Computed values

According to RPBE on rescaled r2SCAN geometries, a free-standing (110) nanofilm (thickness 2.32 nm) of cubic intermetallic RuAl [Pm-3m, cubic] ([001] transport, 11 ML slab, 300 K) (remark: not checked against measurements; functionals differ widely on its moments) has a ballistic conductance per unit width for a Fermi level shift of -0.2 eV of 37.2 G₀/nm, a ballistic conductance per unit width for a Fermi level shift of -0.1 eV of 36.5 G₀/nm, a ballistic conductance per unit width for a Fermi level shift of +0.1 eV of 32.7 G₀/nm and a ballistic conductance per unit width for a Fermi level shift of +0.2 eV of 29.1 G₀/nm.

According to PBEsol on rescaled r2SCAN geometries, a free-standing (100) nanofilm (thickness 3.1 nm) of cubic Au [Fm-3m, cubic] ([011] transport, 15 ML slab, 300 K) (remark: not checked against measurements) has a ballistic conductance per unit width for a Fermi level shift of -0.2 eV of 34.5 G₀/nm, a ballistic conductance per unit width for a Fermi level shift of -0.1 eV of 34.5 G₀/nm, a ballistic conductance per unit width for a Fermi level shift of +0.1 eV of 35.4 G₀/nm and a ballistic conductance per unit width for a Fermi level shift of +0.2 eV of 36.2 G₀/nm.

According to RPBE on rescaled PBEsol geometries, a free-standing (111) nanofilm (thickness 0.23 nm) of cubic Pt [Fm-3m, cubic] (conduction along [10-1] at 300 K, thickness of 1 atomic plane) (remark: not checked against measurements) has a ballistic Landauer conductance per width of 7.62 G₀/nm, an area-specific ballistic conductance G_bal/A of 2.56 ×10¹⁵ S/m², a ballistic conductance per area normalized to the bulk value of 1.27 and a fraction of bulk conductivity at the same constant scattering time of 1.83.

At the RPBE on rescaled r2SCAN geometries level, a free-standing (0001) nanofilm (thickness 0.72 nm) of hexagonal TaN (tantalum nitride) [P-6m2, hexagonal] (5 atomic layers, Ta-terminated on both sides, ordered Cl adlayer of 6.7 atoms/nm² on the top surface, T = 300 K, transport along [11-20]) (remark: not checked against measurements; a slightly lower magnetic state may exist; the adsorbed atoms are so close that they probably repel and overlap) shows a ballistic conductance per unit width for a Fermi level shift of -0.2 eV of 6.72 G₀/nm, a ballistic conductance per unit width for a Fermi level shift of -0.1 eV of 5.78 G₀/nm, a ballistic conductance per unit width for a Fermi level shift of +0.1 eV of 3.46 G₀/nm and a ballistic conductance per unit width for a Fermi level shift of +0.2 eV of 2.62 G₀/nm.

According to RPBE on rescaled r2SCAN geometries, a free-standing 1.71 nm thick (0001) film of Ru [P63/mmc] (8 atomic layers, with 7.9 N atoms/nm² adsorbed in an ordered layer on the top face, 300 K, current along [1-100]) (remark: not checked against measurements) has a ballistic Landauer conductance per width of 28.4 G₀/nm, an area-specific ballistic conductance G_bal/A of 1.28 ×10¹⁵ S/m², a ballistic conductance per area normalized to the bulk value of 0.923, a fraction of bulk conductivity at the same constant scattering time of 0.644 and a ballistic conductance relative to the clean film along the same crystal direction of 0.867.

At the r2SCAN on rescaled PBEsol geometries level, a free-standing (111) nanofilm (thickness 2.2 nm) of cubic Co [Fm-3m, cubic] ([10-1] transport, 11 ML slab, 300 K) (remark: not checked against measurements) shows a ballistic conductance per unit width for a Fermi level shift of -0.2 eV of 32.5 G₀/nm, a ballistic conductance per unit width for a Fermi level shift of -0.1 eV of 32.6 G₀/nm, a ballistic conductance per unit width for a Fermi level shift of +0.1 eV of 32.8 G₀/nm and a ballistic conductance per unit width for a Fermi level shift of +0.2 eV of 33.6 G₀/nm.

At the r2SCAN level, a free-standing 0.46 nm thick (111) film of TiAl [P4/mmm] (indices of the four-atom cell, 2 atomic layers, 300 K, current along [1-10]) (remark: not checked against measurements; a lower magnetic state may have been missed; magnetic here, unlike the bulk, perhaps spuriously) shows a ballistic Landauer conductance per width of 4.63 G₀/nm, an area-specific ballistic conductance G_bal/A of 0.776 ×10¹⁵ S/m², a ballistic conductance per area normalized to the bulk value of 0.923, a fraction of bulk conductivity at the same constant scattering time of 0.907 and a majority-spin ballistic conductance fraction G_maj/(G_maj + G_min) of 43 %.

According to PBEsol on rescaled r2SCAN geometries, a free-standing 1.86 nm thick (111) film of Cu [Fm-3m] (9 atomic layers, with 9 H atoms/nm² adsorbed in an ordered layer on the top face, 300 K, current along [1-21]) (remark: not checked against measurements) has a ballistic Landauer conductance per width of 21.5 G₀/nm, an area-specific ballistic conductance G_bal/A of 0.901 ×10¹⁵ S/m², a ballistic conductance per area normalized to the bulk value of 0.792, a fraction of bulk conductivity at the same constant scattering time of 0.590 and a ballistic conductance relative to the clean film along the same crystal direction of 0.811.

According to r2SCAN, a free-standing (100) nanofilm (thickness 0.8 nm) of tetragonal intermetallic CuAl2 [I4/mcm, tetragonal] ([001] transport at 300 K, 8-atomic-layer slab with two Al-terminated surfaces, each cleaved 1.09 Å above the underlying Al layer, top side carrying an ordered F adlayer of 3.5 × 10¹⁴ atoms/cm²) (remark: not checked against measurements) has a ballistic conductance per unit width for a Fermi level shift of -0.2 eV of 7.59 G₀/nm, a ballistic conductance per unit width for a Fermi level shift of -0.1 eV of 7.78 G₀/nm, a ballistic conductance per unit width for a Fermi level shift of +0.1 eV of 6.85 G₀/nm and a ballistic conductance per unit width for a Fermi level shift of +0.2 eV of 7.10 G₀/nm.

At the r2SCAN level, a free-standing (100) nanofilm (thickness 1.83 nm) of cubic Nb [Im-3m, cubic] ([001] transport, 11 ML slab, 300 K) (remark: not checked against measurements) shows a ballistic conductance per unit width for a Fermi level shift of -0.2 eV of 35.1 G₀/nm, a ballistic conductance per unit width for a Fermi level shift of -0.1 eV of 32.6 G₀/nm, a ballistic conductance per unit width for a Fermi level shift of +0.1 eV of 25.1 G₀/nm and a ballistic conductance per unit width for a Fermi level shift of +0.2 eV of 21.9 G₀/nm.

At the r2SCAN level, a free-standing 0.76 nm thick (110) film of NiSi2 [Fm-3m] (4 atomic layers, 300 K, current along [001]) (remark: not checked against measurements) shows a ballistic conductance per unit width for a Fermi level shift of -0.2 eV of 3.06 G₀/nm, a ballistic conductance per unit width for a Fermi level shift of -0.1 eV of 4.09 G₀/nm, a ballistic conductance per unit width for a Fermi level shift of +0.1 eV of 6.35 G₀/nm and a ballistic conductance per unit width for a Fermi level shift of +0.2 eV of 6.85 G₀/nm.

At the RPBE on rescaled r2SCAN geometries level, a free-standing (100) nanofilm (thickness 0.61 nm) of cubic intermetallic Al3Sc [Pm-3m, cubic] (3 atomic layers, Al-terminated on both sides, ordered H adlayer of 6 atoms/nm² on the top surface, T = 300 K, transport along [010]) (remark: not checked against measurements) shows a ballistic Landauer conductance per width of 5.18 G₀/nm, an area-specific ballistic conductance G_bal/A of 0.647 ×10¹⁵ S/m², a ballistic conductance per area normalized to the bulk value of 1.13, a fraction of bulk conductivity at the same constant scattering time of 0.835 and a ballistic conductance relative to the clean film along the same crystal direction of 0.915.

At the PBEsol on rescaled r2SCAN geometries level, a free-standing 0.42 nm thick (110) film of RhAl [Pm-3m] (2 atomic layers, 300 K, current along [001]) (remark: not checked against measurements) shows a ballistic Landauer conductance per width of 4.75 G₀/nm, an area-specific ballistic conductance G_bal/A of 0.875 ×10¹⁵ S/m², a ballistic conductance per area normalized to the bulk value of 1.81 and a fraction of bulk conductivity at the same constant scattering time of 1.20.

At the PBEsol on rescaled r2SCAN geometries level, a free-standing (111) nanofilm (thickness 0.69 nm) of cubic Al [Fm-3m, cubic] (3-atomic-layer slab, ordered F adsorption on the top side at a coverage of 7.3 × 10¹⁴ atoms/cm², conduction along [1-21] at 300 K) (remark: not checked against measurements; partly reconstructed from the ideal cut) shows a ballistic Landauer conductance per width of 13.8 G₀/nm, an area-specific ballistic conductance G_bal/A of 1.54 ×10¹⁵ S/m², a ballistic conductance per area normalized to the bulk value of 1.03, a fraction of bulk conductivity at the same constant scattering time of 0.907 and a ballistic conductance relative to the clean film along the same crystal direction of 1.22.

According to RPBE on rescaled PBEsol geometries, a free-standing (110) nanofilm (thickness 1 nm) of cubic intermetallic CoAl [Pm-3m, cubic] ([001] transport, 5 ML slab, 300 K) (remark: not checked against measurements) has a ballistic conductance per unit width for a Fermi level shift of -0.2 eV of 10.8 G₀/nm, a ballistic conductance per unit width for a Fermi level shift of -0.1 eV of 11.4 G₀/nm, a ballistic conductance per unit width for a Fermi level shift of +0.1 eV of 9.31 G₀/nm and a ballistic conductance per unit width for a Fermi level shift of +0.2 eV of 8.94 G₀/nm.

At the RPBE on rescaled r2SCAN geometries level, a free-standing 0.32 nm thick (11-20) film of Pd2Si [P-62m] (5 atomic layers, unlike faces with the top one Pd-terminated and cut 0.44 Å above the next Pd layer, 300 K, current along [1-100]) (remark: not checked against measurements) shows a ballistic conductance per unit width for a Fermi level shift of -0.2 eV of 1.57 G₀/nm, a ballistic conductance per unit width for a Fermi level shift of -0.1 eV of 1.49 G₀/nm, a ballistic conductance per unit width for a Fermi level shift of +0.1 eV of 2.35 G₀/nm and a ballistic conductance per unit width for a Fermi level shift of +0.2 eV of 2.55 G₀/nm.